Relaxed structures from a DFT study of the reaction Rh(CH2CHCH2)(CO)2* → Rh(CH2CHCH2)(CO)* + CO* on Rh(211) precovered with 1.9 CH2CHCH2 per nm²

They can include metastable forms and reference structures, such as a clean host or a free molecule. Learned potentials proposed many of the starting structures, and made any amorphous part.

A slab (C6H10Rh72), relaxed in rev-vdW-DF2 with the first 36 atoms held:
88
Lattice="10.4379 0 0 -2.0876 10.227 0 0 0 25" pbc="T T F"
Rh 9.394 0.852 6
Rh 7.307 2.557 6
Rh 5.219 4.261 6
Rh 3.131 5.966 6
Rh 1.044 7.67 6
Rh -1.044 9.375 6
Rh 3.479 0 6.778
Rh 1.392 1.704 6.778
Rh -0.696 3.409 6.778
Rh 7.654 5.114 6.778
Rh 5.567 6.818 6.778
Rh 3.479 8.523 6.778
Rh 5.915 0.852 7.556
Rh 3.827 2.557 7.556
Rh 1.74 4.261 7.556
Rh -0.348 5.966 7.556
Rh 8.002 7.67 7.556
Rh 5.915 9.375 7.556
Rh 0 0 8.334
Rh 8.35 1.704 8.334
Rh 6.263 3.409 8.334
Rh 4.175 5.114 8.334
Rh 2.088 6.818 8.334
Rh 0 8.523 8.334
Rh 2.436 0.852 9.112
Rh 0.348 2.557 9.112
Rh 8.698 4.261 9.112
Rh 6.611 5.966 9.112
Rh 4.523 7.67 9.112
Rh 2.436 9.375 9.112
Rh 6.959 0 9.89
Rh 4.871 1.704 9.89
Rh 2.783 3.409 9.89
Rh 0.696 5.114 9.89
Rh -1.392 6.818 9.89
Rh 6.959 8.523 9.89
Rh 5.214 4.254 10.649
Rh 3.126 5.957 10.648
Rh 9.385 0.845 10.654
Rh 7.299 2.546 10.654
Rh 1.031 7.66 10.654
Rh -1.058 9.37 10.655
Rh 1.37 1.688 11.433
Rh 9.74 3.38 11.437
Rh 7.641 5.09 11.402
Rh 5.551 6.795 11.398
Rh 3.454 8.501 11.397
Rh 1.365 10.217 11.412
Rh 5.91 0.856 12.169
Rh 3.809 2.553 12.174
Rh 1.729 4.255 12.192
Rh -0.35 5.975 12.179
Rh 8.012 7.657 12.201
Rh 5.914 9.368 12.181
Rh 8.325 1.708 13.025
Rh 6.257 3.415 13.043
Rh 4.166 5.112 13.036
Rh 2.082 6.812 13.031
Rh 0.007 8.527 13.01
Rh 8.334 10.207 12.986
Rh 8.68 4.272 13.696
Rh 6.583 5.949 13.694
Rh 4.498 7.655 13.691
Rh 2.427 9.375 13.69
Rh 2.431 0.849 13.797
Rh 0.305 2.533 13.888
Rh 4.875 1.674 14.414
Rh 2.815 3.417 14.414
Rh 6.878 8.471 14.41
Rh 4.831 10.182 14.411
Rh 0.661 5.124 14.458
Rh 9.021 6.841 14.485
H 10.139 0.301 15.532
C 0.429 1.112 15.701
C 1.821 0.72 15.825
C -0.083 2.393 16.009
H 0.493 7.988 16.062
H -0.105 9.893 16.078
H 9.281 2.507 16.183
C -0.034 7.053 16.278
H 2.439 1.393 16.437
C 0.805 5.881 16.404
H 0.559 3.08 16.566
H 1.874 6.083 16.554
C -1.418 7.119 16.599
H 8.59 8.09 16.863
H 0.409 5.09 17.056
H 8.538 6.259 17.076
